gas-phase ion-pair formation e⁻ + GeMe2Br2 → GeMe2Br⁺ + Br⁻ + e⁻ / CCSD(T)//ωB97X-D3(BJ) (remark: not checked against measurements) / thermodynamic threshold energy at 0 K 7.26 eV